Calculated properties

Lu<sub>2</sub>YC (P6<sub>3</sub>mc) | r2SCAN+D4 | shear modulus 37 GPa | Young's modulus 93 GPa
Hf<sub>3</sub>GeSi<sub>2</sub>O<sub>12</sub> (C2/c) | r2SCAN | shear modulus 113 GPa | Young's modulus 293 GPa
Sc<sub>3</sub>HfC<sub>3</sub> (I4<sub>1</sub>32) | LDA | shear modulus 93 GPa | Young's modulus 226 GPa
Cs<sub>2</sub>In<sub>2</sub>Sb<sub>2</sub>As (P2<sub>1</sub>/c) | r2SCAN+rVV10 | shear modulus 14 GPa | Young's modulus 34 GPa
Sc2GeSe (Cmcm) | r2SCAN | shear modulus 55 GPa | Young's modulus 138 GPa
HfAl8C7 (R3m) | r2SCAN | shear modulus 100 GPa | Young's modulus 251 GPa
Ti<sub>2</sub>CrTc<sub>3</sub> (Cmmm) | r2SCAN | shear modulus 103 GPa | Young's modulus 269 GPa
LiMg<sub>2</sub>Pd (Fm-3m) | r2SCAN | shear modulus 30 GPa | Young's modulus 77 GPa